formula & system & functional & remark & result \\
\hline
unpassivated hexagonal La$_{2}$O$_{3}$(0001) & etch step *LaBr + *O + HBr(g) → *LaBr-Br + *O-H (HBr splitting its H-Br bond; once the site has reacted with 1 HBr), lateral cell size: 1.20 nm² & r²SCAN+rVV10 & not checked against measurements; other bonds change too & E(product) − E(separated reactants) at the best site found -1.85 eV \\
Ga replacing Si near the interface of Si$_{3}$N$_{4}$ on the polar Al$_{0.25}$Ga$_{0.75}$N surfaces & within amorphous Si$_{3}$N$_{4}$, 4.0 Å from interface 1 (Al$_{0.25}$Ga$_{0.75}$N (0001), metal face, against Si$_{3}$N$_{4}$), 4 N neighbours at the site & hybrid DFT (HSE06) & one site in one model; this method missed its lab check & Fermi-contact term A$_{iso}$ for N-14, atom of highest spin density, q = 0 25.2 MHz \\
short-circuited Ir/o-Hf$_{0.5}$Zr$_{0.5}$O$_{2}$/Ir heterostructure (polar Pca2_1 phase, all layers (111)-oriented) & 6 cation planes thick, ordered alloy, fcc Ir strained to fit the film, abrupt single-domain model, polarization counted from cubic fluorite, with 1 O added for each outermost cation at its top interface & r²SCAN+rVV10 & not checked against measurements & Φ$_{Bn}$(P↑) − Φ$_{Bn}$(P↓), averaged over both interfaces -0.13 eV; net energy change on reversing the polarization from down to up -1.16 J m-2; top-electrode voltage needed to cancel the built-in energy bias between the two polarities, to first order 1.86 V \\
amorphous SiO$_{2}$ surface carrying 4.1 × 10¹⁴ OH/cm² & band of the antisymmetric Si-O stretch of O bonded to two Si (mixed with the O-C stretch of CH3 bonded to O; one mode per cell) at the reacting site after the step O-H* + SiPh(OMe)3 → O-SiPh(OMe)2* + MeOH, slab model with a cell area of 1.5 nm² & r²SCAN+rVV10 & such values missed their lab check in r2SCAN+rVV10; one small patch, and a learned potential made the glass; the product may have lower forms & vibrational frequency in the harmonic approximation 1027 cm^-1; harmonic wavenumber with deuterium substituted for hydrogen 1031 cm^-1 \\